r2SCAN gives Pb<sub>3</sub>In<sub>2</sub>O<sub>6</sub> (No. 139) a unit-cell parameter a of 4.123 angstrom, a c-axis length of 20.74 angstrom, a mass per unit volume of 8.923 g/cc and a ⟨d<sub>NN</sub>⟩ of 2.188 angstrom.

PBEsol gives CdPd6Au (P4/mmm) an average DOS within approximately ±0.2 eV of the Fermi level of 1.047 states/eV per atom.

PBEsol+D3 predicts that Al<sub>4</sub>Se<sub>3</sub>S (No. 156) has an electron band mass of 0.76 m0.

MACE-MPA-0 (machine-learned potential) predicts that CSi3O8 (Cmmm) (remark: without LO-TO splitting) has a highest phonon wavenumber at q = 0 (without LO–TO splitting) of 937 cm^-1.

LDA predicts that V<sub>2</sub>ZrSnH<sub>2</sub> (No. 25) (remark: doubtful: it includes the strain energy of another functional's geometry) has a formation energy per atom of -0.22 eV atom⁻¹.

r2SCAN+rVV10 gives 1T-platinum diselenide (remark: doubtful: it relaxed to a cell whose proportions differ from the given one's by over 8%; without LO-TO splitting) a highest phonon wavenumber at q = 0 (without LO–TO splitting) of 227 cm^-1.

PBE gives In5PAs2Sb2 (R3m) (-1% biaxial strain in the (0001) plane) a volume per atom of 31.2 Å^3/atom.

PET-OMat-S (machine-learned potential) gives IrRh<sub>2</sub>Co<sub>3</sub> (No. 8) a formation energy per atom of 0.03 eV atom⁻¹.